Calculated properties

According to r²SCAN, hexagonal TaPt3 (#194) has a tantalum electric field gradient (Vzz) of -11.7 ×10²¹ V/m², an asymmetry parameter η of the Ta EFG tensor of 0.00, a Ta quadrupolar coupling magnitude of 898 MHz and a highest Ta NQR frequency of 193 MHz. According to r²SCAN, HfMnGe (P-62m) has a hafnium electric field gradient (Vzz) of -5.40 ×10²¹ V/m², an asymmetry parameter η of the Hf EFG tensor of 0.16, a Hf quadrupolar coupling magnitude of 440 MHz, a highest Hf NQR frequency of 94.1 MHz, a manganese electric field gradient (Vzz) of 0.88 ×10²¹ V/m² and an asymmetry parameter η of the Mn EFG tensor of 0.80. According to r2SCAN+rVV10, triclinic C16H36N4NiO4P2S4 (#2) has a nickel electric field gradient (Vzz) of -17.8 ×10²¹ V/m², an asymmetry parameter η of the Ni EFG tensor of 0.11, a Ni quadrupolar coupling magnitude of 69.9 MHz, a highest Ni NQR frequency of 35.0 MHz, a phosphorus electric field gradient (Vzz) of -3.52 ×10²¹ V/m² and an asymmetry parameter η of the P EFG tensor of 0.93. According to r²SCAN, TiTcGa (I4mm) has a titanium electric field gradient (Vzz) of -1.07 ×10²¹ V/m², an asymmetry parameter η of the Ti EFG tensor of 0.00, a Ti quadrupolar coupling magnitude of 6.39 MHz, a highest Ti NQR frequency of 1.37 MHz, a technetium electric field gradient (Vzz) of -11.3 ×10²¹ V/m² and an asymmetry parameter η of the Tc EFG tensor of 0.00. At the r2SCAN+rVV10 level, triclinic TlInGe2Br8 (#2) shows a germanium electric field gradient (Vzz) of -11.5 ×10²¹ V/m², an asymmetry parameter η of the Ge EFG tensor of 0.26, a Ge quadrupolar coupling magnitude of 54.6 MHz and a highest Ge NQR frequency of 9.05 MHz. According to r²SCAN, monoclinic Sr4RhPt (#15) has a rhodium electric field gradient (Vzz) of -5.95 ×10²¹ V/m² and an asymmetry parameter η of the Rh EFG tensor of 0.81. At the r2SCAN+rVV10 level, orthorhombic FrAgPuSe3 (#63) shows a francium electric field gradient (Vzz) of 15.7 ×10²¹ V/m², an asymmetry parameter η of the Fr EFG tensor of 0.20, a silver electric field gradient (Vzz) of -3.24 ×10²¹ V/m² and an asymmetry parameter η of the Ag EFG tensor of 0.31. According to r²SCAN, orthorhombic HgPdRh2O6 (#65) has a rhodium electric field gradient (Vzz) of -3.74 ×10²¹ V/m² and an asymmetry parameter η of the Rh EFG tensor of 0.96. At the r2SCAN+U level, monoclinic NaTiCl2F2 (#15) shows a fluorine electric field gradient (Vzz) of 3.30 ×10²¹ V/m² and an asymmetry parameter η of the F EFG tensor of 0.67. At the r2SCAN+rVV10 level, tetragonal Ca5Bi3O (#140) shows an oxygen electric field gradient (Vzz) of -0.39 ×10²¹ V/m², an asymmetry parameter η of the O EFG tensor of 0.00, an O quadrupolar coupling magnitude of 0.244 MHz and a highest O NQR frequency of 0.073 MHz. At the r2SCAN+rVV10 level, C11H16N2O2S (P-1) shows a sulfur electric field gradient (Vzz) of 4.14 ×10²¹ V/m², an asymmetry parameter η of the S EFG tensor of 0.28, a S quadrupolar coupling magnitude of 6.94 MHz and a highest S NQR frequency of 3.52 MHz. At the r²SCAN level, monoclinic Na3Ag2SbO6 (#12) shows a silver electric field gradient (Vzz) of 6.24 ×10²¹ V/m², an asymmetry parameter η of the Ag EFG tensor of 0.91, an antimony electric field gradient (Vzz) of 8.70 ×10²¹ V/m², an asymmetry parameter η of the Sb EFG tensor of 0.19, a Sb quadrupolar coupling magnitude of 114 MHz and a highest Sb NQR frequency of 34.0 MHz.